DFT results

Formula & System & Functional & Remark & Result \\
\hline
HCN* → CN* + H* on Ir(111) & - & rev-vdW-DF2 & not checked against measurements & reaction energy with each species adsorbed separately 0.10 eV \\
the reaction H2O* → OH* + H* on Ru(10-15) precovered with 1.8 acac per nm² & 1.69 nm² cell, acac: acetylacetonate & RPBE//rev-vdW-DF2 & not checked against measurements & reaction energy with each species adsorbed separately -0.57 eV \\
NBN* → BN* + N* on Mo(110) & - & rev-vdW-DF2 & not checked against measurements & reaction energy with each species adsorbed separately -0.20 eV \\
amorphous SiO2 with 4.1 OH per nm² & reaction O-[C2H6ClSi]* + MoCl5 → O-MoCl4* + [C2H6ClSi]Cl at a full inhibitor layer of dichlorodimethylsilane (bound by SiMe2Cl2 + H* → SiC2H6Cl* + HCl; 2.8 per nm²), 1.45 nm² cell & optB88-vdW//r2SCAN+rVV10 & not checked against measurements; one patch of a glass that a learned potential made; the slab has a lower form & reaction energy before product desorption, relative to the separated reactants -0.39 eV; ΔE$_r$ for non-interacting reactants going to non-interacting products 0.26 eV \\
reaction Ti(N(CH3)2)2(NH2)Cl2* → Ti(N(CH3)2)2(HCl)(NH)Cl* on N/Ti-terminated TiN(100) & - & RPBE//rev-vdW-DF2 & this method puts whole depositions too far uphill & reaction energy with each species adsorbed separately 1.33 eV \\
on Rh(211), the step SiHOC(CH$_3$)(CHC(CH$_3$)(O))(a) → acac(a) + SiH(a) & acac: acetylacetonate & optB88-vdW//rev-vdW-DF2 & not checked against measurements; a bond is so stretched that an adsorbate may be little more than its pieces & reaction energy with each species adsorbed separately -0.45 eV \\
SiCl$_3$OCH(CH$_3$)$_2$* → SiCl$_2$OCH(CH$_3$)$_2$* + Cl* on C49 TiSi$_2$(021) (Si-terminated, a < c < b setting) & - & RPBE//rev-vdW-DF2 & not checked against measurements & reaction energy with each species adsorbed separately -0.43 eV \\